diamond cubic Si, substitutional In impurity neighboring a substitutional S impurity, charge 0, spin 1/2, about C3v symmetry, nucleus: S with 3 Si at 2.38 to 2.39 Å and 1 In at 2.69 Å, part of the defect, 2.38 Å from the atom with the most spin | DFT-HSE06 (remark: probably depends on the cell's size; the isotropic part lacks core polarization) | principal ³³S hyperfine value (smallest in size): 246 MHz | principal ³³S hyperfine value (middle in size): 246 MHz | principal ³³S hyperfine value (largest in size): 254 MHz